Calculated properties

When the reaction AlH2* + CuI* → AlH2I* + Cu* on Cu(111) is calculated with optB88-vdW//rev-vdW-DF2 (remark: the same calculation in rev-vdW-DF2 missed its lab check; close to its periodic image, so may depend on the cell's size; a lower minimum lies just before the saddle; the top lies below the separated reactants or products), the energy barrier measured from the isolated adsorbed reactants is -0.07 eV.
We ran transition-state theory on ωB97M-V//r²SCAN+rVV10 on the reaction O-H* + InCp → O-In* + CpH (InCp = (cyclopentadienyl)indium) on amorphous Al₂O₃ film surface with an areal OH density of 7.2/nm² (surface cell area 1.11 nm², p = 10 Pa) (remark: r2SCAN+rVV10 missed its lab check on sticking probabilities; one patch of a glass that a learned potential made; the adsorbed molecule has a nearly broken bond; the slab has a lower form) and found that its Arrhenius activation energy referenced to the adsorbed state at 250 °C is 0.94 eV and its log k (base 10, k in s⁻¹) for the surface reaction from the adsorbed state at 250 °C is 4.1.
We ran HISS on an O-vacancy defect near the SiO₂/Si(001) interface, structure 2 (0.8 Å into the Si from interface 1, at a site bonded to 2 Si, Fermi level at the VBM of Si, against O2 molecules) (remark: one site in one model; not checked against measurements) and found that its formation energy of the defect with charge q = 0 is 4.21 eV.
When the reaction Zr(hfac)* + F* + Hhfac(g) → Zr(hfac)2* + HF(g) at a top Zr atom (originally bonded to 6 F) on β-ZrF4(100) (1.54 nm² cell) is calculated with rev-vdW-DF2//r²SCAN+rVV10 (remark: not checked against measurements; crowded by its periodic images), the ligand-uptake reaction energy is 0.37 eV.